DFT results

r²SCAN run on AlAsBeTe in R3m, rhombohedral, temperature: 450 finished: largest principal value of the r2SCAN BTE lattice thermal conductivity tensor at 450 K = 37.14 W m⁻¹ K⁻¹, isotope-pure κph at T = 450 K, averaged over directions (BTE, r2SCAN) = 37.55 W m⁻¹ K⁻¹, τ_4ph⁻¹/τ_tot⁻¹ for heat-carrying modes (r2SCAN-BTE, T = 450 K) = 15.8 %, phonon mean free path at 50% cumulative lattice thermal conductivity at 450 K (BTE, r2SCAN) = 108.7 nm, BTE-calculated LTC along the a axis at 450 K using r2SCAN = 37.14 W m⁻¹ K⁻¹, κph(450 K) parallel to b from the Peierls–Boltzmann equation at the r²SCAN level = 37.14 W m⁻¹ K⁻¹